Calculated properties

With r²SCAN+rVV10, we obtain for the band of the twist of CH2 bonded to C and Mo (mixed with the rock of CH3 bonded to C; one mode per cell) at the reacting site after the step O-MoCl4* + BEt3 → O-MoEtCl3* + BEt2Cl (earlier: MoCl5 binds at O-H and loses Cl as HCl) on OH-terminated α-cristobalite SiO2(101) with 4.9 single Si-OH groups per nm² (cell covering 1.6 square nanometres) (remark: such values missed their lab check in r2SCAN+rVV10; the product may have lower forms) a harm. freq. of 887 cm^-1 and a harmonic wavenumber after deuteration (H → D) of 638 cm^-1.